Calculated properties

Q: What does r2SCAN meta-GGA give for Ru replacing Ni at the Σ7 (321) symmetric tilt boundary about [-111] in CsCl-type NiAl (solute at its minimum-energy site, area per solute 0.92 nm²)?
A: The shortest Ru-Al distance from the solute is 2.45 Å, the shortest Ru-Ni distance from the solute is 2.77 Å, the Bader charge of the Ru solute is -2.51 e and the Voronoi volume of the Ru solute is 13.6 Å³.